DFT results

r²SCAN0 gives BiSb3Te6 (space group Pm, monoclinic) (remark: doubtful: it includes the strain energy of another functional's geometry) an alloy formation enthalpy from the R-3m parent compounds Bi2Te3 and Sb2Te3 of 1.978 meV/atom.
LDA predicts that Bi7SbTe12 (space group R3m, rhombohedral) has an alloy formation enthalpy from the R-3m parent compounds Bi2Te3 and Sb2Te3 of 0.787 meV/atom.